{"compound": "Ca1 Nb1 O7 Si2", "space_group": "C2", "system": "H_i (q = 0), 33-site supercell, all Δμ = 0 relative to the elemental phases", "method": "MACE-MPA-0 (machine-learned potential)", "formation enthalpy [eV]": 0.83}
{"compound": "Ba-Pd-Zn compound Ba4PdZn3", "space_group": "Pmm2", "system": "Hg_Zn (site 3 of 3), 1 in every 12 substituted", "method": "r2SCAN+SOC", "average DOS within approximately ±0.4 eV of the Fermi level [states/eV per atom]": 0.816}
{"compound": "MgP2 (magnesium phosphide)", "space_group": "Cmce", "system": "Te_P (4-fold site), 1 in every 24 substituted", "method": "MACE-MPA-0 (machine-learned potential)", "substitutional energy [eV]": 0.72}
{"compound": "S1 Se1 Sn2", "space_group": "R3m", "system": "V_Se (q = 0), simulation box of 28 atoms", "method": "r2SCAN+rVV10", "mean radial shift ⟨Δr⟩ of the defect's first neighbours (negative if inward) [Å]": 0.168, "largest atomic shift in the host crystal [Å]": 0.608}
{"compound": "HfZrS3Se", "space_group": "C2/m", "system": "sheet, 3 layers", "method": "rVV10", "ionization potential [eV]": 6.15}
{"compound": "ScZrCu4Ga2", "space_group": "P-6m2", "system": "(11-20) surface, 10.4 Å film", "method": "DFT-r2SCAN", "work function [eV]": 4.45}
{"compound": "Sc-Ir-Cu compound Sc2IrCu", "space_group": "Fm-3m", "system": "V_Cu (q = 0), simulation box of 32 atoms", "method": "DFT-r2SCAN", "mean radial shift ⟨Δr⟩ of the defect's first neighbours (negative if inward) [Å]": -0.049, "largest atomic shift in the host crystal [Å]": 0.049}
{"compound": "FeCd6", "space_group": "Cmcm", "method": "DFT-r2SCAN", "reflectance (589 nm) [%]": 68.58, "optical constant n at 589 nm": 3.007, "extinction coefficient k at 589 nm": 4.714, "optical constant n at 193 nm": 0.348, "extinction coefficient k at 193 nm": 1.624}